{"formula": "RuTi", "sg": "Pm-3m", "case": "Cu on Ti's site", "xc": "PBEsol on r²SCAN geometries", "remark": "not checked against measurements; may not be converged with the cell's size", "E_sol(Cu), μ_Cu = E_bulk(Cu), μ_Ti = E_bulk(Ti) [eV]": 1.78}
{"formula": "trigonal ditantalum nitride", "sg": "P-31m", "case": "aluminum replacing nitrogen, lowest-energy inequivalent site, rich limits bounded by the elemental phases or spontaneous vacancy formation, competing compounds not considered", "xc": "optB86b-vdW on r²SCAN geometries", "remark": "not checked against measurements", "solution energy of Al under Ta-rich conditions, relative to bulk Al [eV]": 4.20, "solution energy of Al under N-rich conditions, relative to bulk Al [eV]": 7.29}
{"formula": "TaSi2", "sg": "P6222", "case": "Zn on Ta's site", "xc": "RPBE on r²SCAN geometries", "remark": "not checked against measurements", "E_sol(Zn), μ_Zn = E_bulk(Zn), μ_Ta = E_bulk(Ta) [eV]": 3.51}
{"formula": "cubic zirconium mononitride", "sg": "Fm-3m", "case": "copper replacing nitrogen", "xc": "RPBE on r²SCAN geometries", "remark": "not checked against measurements", "dissolution energy of Cu with bulk Cu and N₂ as reference states [eV]": 5.07}
{"formula": "borophosphosilicate glass with three B and two P to 14 Si (modelled as Si28B6P4O75)", "case": "one Ne atom, at one cell's lowest site, centred 3.05 Å from the nearest atom of the undisturbed glass, closest contact Ne to O 3.05 Å", "xc": "r²SCAN+rVV10", "remark": "not checked against measurements; the glass is a bond-switching model", "dissolution energy (referenced to the free gas, negative if favorable) [eV]": -0.18, "ZPE correction to the solution energy [eV]": 0.01}
{"formula": "an extra Mg atom in phosphosilicate glass with one P to eight Si", "case": "charge +2, Fermi level at mid-gap, mean over cells' lowest sites", "xc": "r2SCAN", "remark": "not checked against measurements; the glass is a bond-switching model", "solution energy with respect to elemental bulk Mg [eV]": -0.55, "incorporation energy relative to an isolated Mg atom [eV]": -2.26}
{"formula": "tetragonal dititanium nitride", "sg": "P4₂/mnm", "case": "silver replacing nitrogen", "xc": "optB86b-vdW on r²SCAN geometries", "remark": "not checked against measurements", "dissolution energy of Ag with bulk Ag and N₂ as reference states [eV]": 9.04}
{"formula": "cubic titanium mononitride", "sg": "Fm-3m", "case": "Cl bound to the N vacancy, 6 Ti and 12 N around Cl, counting N vacancy formation relative to pure N, Cl supplied by HCl with loss of H₂", "xc": "RPBE on rescaled r²SCAN geometries", "remark": "not checked against measurements", "dissolution energy neglecting zero-point vibrations [eV]": 4.97, "ZPE-corrected solution energy (ZPE from r2SCAN) [eV]": 4.99}
{"formula": "fluorosilicate glass (SiOF) with 7% F (modelled as Si36F8O68)", "case": "one triplet O2 molecule, at one cell's lowest site, centred 3.15 Å from the nearest atom of the undisturbed glass, closest contact O to O 3.05 Å", "xc": "PBE0-D3(BJ) on r²SCAN+rVV10 geometries", "remark": "not checked against measurements; the glass is a bond-switching model; the search can miss sites where the gas takes an electron or reacts", "dissolution energy (referenced to the free gas, negative if favorable) [eV]": -0.21}
{"formula": "amorphous sp²-bonded BN", "case": "one Ne atom, at one cell's lowest site, centred 3.11 Å from the nearest atom of the undisturbed glass, closest contact Ne to B 3.11 Å", "xc": "rev-vdW-DF2 on r²SCAN+rVV10 geometries", "remark": "not checked against measurements; the glass is a bond-switching model", "dissolution energy (referenced to the free gas, negative if favorable) [eV]": -0.15}
{"formula": "cubic platinum", "sg": "Fm-3m", "case": "C–vacancy complex, C coordinated by 5 Pt, vacancy formation energy included, C referenced to diamond", "xc": "PBEsol on rescaled r²SCAN geometries", "remark": "not checked against measurements; run without spin, though r2SCAN would give the crystal moments", "dissolution energy neglecting zero-point vibrations [eV]": 2.34}
{"formula": "tetragonal copper dialuminide", "sg": "I4/mcm", "case": "silicon replacing copper, chemical potentials bounded by the elemental phases or spontaneous vacancy formation, competing compounds not considered", "xc": "r2SCAN", "remark": "not checked against measurements", "solution energy of Si under Cu-rich conditions, relative to bulk Si [eV]": 0.95, "solution energy of Si under Al-rich conditions, relative to bulk Si [eV]": 0.47}
{"formula": "tetragonal titanium aluminide", "sg": "P4/mmm", "case": "B bound to the Al vacancy, B neighbouring 8 Ti and 4 Al, vacancy creation included, B dissolved from rhombohedral α-B, Al removed to its elemental phase", "xc": "PBEsol on rescaled r²SCAN geometries", "remark": "not checked against measurements; run without spin, though r2SCAN would give the crystal moments", "dissolution energy neglecting zero-point vibrations [eV]": 1.61}
{"formula": "Si₃₆N₂₂C₂₈H₅₄ model of a-SiCN:H at 39 at% H", "case": "one CO molecule, min.-energy site, 1 cell, d(center–nearest atom) = 2.79 Å in pristine glass, min. contact d(C···H) = 2.69 Å", "xc": "rev-vdW-DF2 on r²SCAN+rVV10 geometries", "remark": "not checked against measurements; the glass is a bond-switching model; for the intact gas, which may also react with the glass", "dissolution energy (referenced to the free gas, negative if favorable) [eV]": -0.29}
{"formula": "cubic nickel monoaluminide", "sg": "Pm-3m", "case": "C bound to the Ni vacancy, relative to the vacancy-free host, C adjacent to 1 Ni and 4 Al, CH₄ as C source and H₂ as by-product, pure Ni as reservoir for the removed Ni", "xc": "RPBE on rescaled r²SCAN geometries", "remark": "not checked against measurements", "dissolution energy neglecting zero-point vibrations [eV]": 4.98, "ZPE-corrected solution energy (ZPE from r2SCAN) [eV]": 4.43}
{"formula": "excess Au atom in non-crystalline Ta₂N", "case": "relaxation started from the biggest holes in the network, averaged over sites", "xc": "r2SCAN", "remark": "not checked against measurements; a learned potential made the glass; the glass settled further at some sites", "solution energy with respect to elemental bulk Au [eV]": 0.20}
{"formula": "cubic vanadium", "sg": "Im-3m", "case": "O–vacancy complex, O coordinated by 5 V, vacancy formation energy included, O referenced to gas-phase O₂", "xc": "r2SCAN", "remark": "not checked against measurements; run without spin, though r2SCAN would give the crystal moments", "dissolution energy neglecting zero-point vibrations [eV]": -2.57, "dissolution energy including zero-point vibrational energy [eV]": -2.52}
{"formula": "cubic titanium monocarbide", "sg": "Fm-3m", "case": "copper at an interstitial site", "xc": "r2SCAN", "remark": "not checked against measurements; it pushes an atom of C off its site", "Cu defect formation energy (reference: elemental bulk Cu) [eV]": 5.72}
{"formula": "excess Co atom in non-crystalline HfO₂", "case": "charge state +3, EF at midgap, averaged over the lowest-energy site of each cell", "xc": "DD-PBE0 on r²SCAN geometries", "remark": "not checked against measurements; a learned potential made the glass", "incorporation energy relative to an isolated Co atom [eV]": -2.16}
{"formula": "NiSi", "sg": "Pnma", "case": "He trapped at a vacancy of Ni, He next to 6 Si and 4 Ni, including the vacancy's formation, He taken from He gas, removed Ni referred to the pure element", "xc": "RPBE on rescaled r²SCAN geometries", "remark": "not checked against measurements", "dissolution energy neglecting zero-point vibrations [eV]": 4.11, "ZPE-corrected solution energy (ZPE from r2SCAN) [eV]": 4.22}
{"formula": "hydrogenated amorphous silicon nitride (SiN:H) with 20% H (modelled as Si44N62H26)", "case": "one Kr atom, at one cell's lowest site, centred 2.78 Å from the nearest atom of the undisturbed glass, closest contact Kr to H 2.79 Å", "xc": "PBE0-D3(BJ) on r²SCAN+rVV10 geometries", "remark": "not checked against measurements; the glass is a bond-switching model", "dissolution energy (referenced to the free gas, negative if favorable) [eV]": -0.42}
{"formula": "tetragonal Ti₂CN", "sg": "I4₁/amd", "case": "silicon replacing nitrogen, ordered alloy", "xc": "r2SCAN", "remark": "not checked against measurements", "dissolution energy of Si with bulk Si and N₂ as reference states [eV]": 6.41}
{"formula": "trigonal divanadium nitride", "sg": "P-31m", "case": "cobalt replacing vanadium", "xc": "r2SCAN", "remark": "not checked against measurements", "E_sol(Co), μ_Co = E_bulk(Co), μ_V = E_bulk(V) [eV]": 2.12}
{"formula": "amorphous Si3N4", "case": "one Kr atom, at one cell's lowest site, centred 2.68 Å from the nearest atom of the undisturbed glass, closest contact Kr to Si 2.77 Å", "xc": "r²SCAN+rVV10", "remark": "not checked against measurements; a learned potential made the glass", "dissolution energy (referenced to the free gas, negative if favorable) [eV]": 1.63, "ZPE correction to the solution energy [eV]": 0.03}
{"formula": "a-AlN", "case": "one He atom, min.-energy site, 1 cell, d(center–nearest atom) = 2.1 Å in pristine glass, min. contact d(He···Al) = 2.53 Å", "xc": "r²SCAN+rVV10", "remark": "not checked against measurements; a learned potential made the glass; bonds of the glass change", "dissolution energy (referenced to the free gas, negative if favorable) [eV]": 0.39, "ZPE correction to the solution energy [eV]": 0.06}
{"formula": "excess Bi atom in non-crystalline Si₃N₄", "case": "charge state 0, ground-state site in each structural model, averaged over models", "xc": "DD-PBE0 on r²SCAN geometries", "remark": "not checked against measurements; a learned potential made the glass; the guest binds to a flaw of the glass in some cells; charge or spin leaves the guest in some cells", "incorporation energy relative to an isolated Bi atom [eV]": 1.70}
{"formula": "tetragonal iridium dioxide", "sg": "P4₂/mnm", "case": "copper replacing oxygen", "xc": "PBEsol on r²SCAN geometries", "remark": "not checked against measurements; a structure wasn't relaxed in its final electronic state", "dissolution energy of Cu with bulk Cu and O₂ as reference states [eV]": 4.96}
{"formula": "excess Bi atom in non-crystalline TaN", "case": "relaxation started from the biggest holes in the network, averaged over sites", "xc": "PBEsol on r²SCAN geometries", "remark": "not checked against measurements; a learned potential made the glass", "solution energy with respect to elemental bulk Bi [eV]": 2.00}
{"formula": "excess Ru atom in non-crystalline HfO₂", "case": "charge state 0, ground-state site in each structural model, averaged over models", "xc": "DD-PBE0 on r²SCAN geometries", "remark": "not checked against measurements; a learned potential made the glass", "incorporation energy relative to an isolated Ru atom [eV]": -2.56}
{"formula": "excess Y atom in non-crystalline Ti₃₇Al₂₇C₃₆", "case": "relaxation started from the biggest holes in the network, averaged over sites", "xc": "r2SCAN", "remark": "not checked against measurements; a learned potential made the glass", "solution energy with respect to elemental bulk Y [eV]": -0.14}
{"formula": "cubic copper", "sg": "Fm-3m", "case": "fluorine at an interstitial site, energetically most favorable site, gaseous F₂ as the F reservoir", "xc": "r²SCAN+rVV10 on rescaled r²SCAN geometries", "remark": "not checked against measurements", "dissolution energy neglecting zero-point vibrations [eV]": 0.25, "ZPE-corrected solution energy (ZPE from r2SCAN) [eV]": 0.27}
{"formula": "Zr", "sg": "P63/mmc", "case": "Cu on Zr's site", "xc": "optB86b-vdW on r²SCAN geometries", "remark": "not checked against measurements", "Cu defect formation energy (reference: elemental bulk Cu) [eV]": 0.38}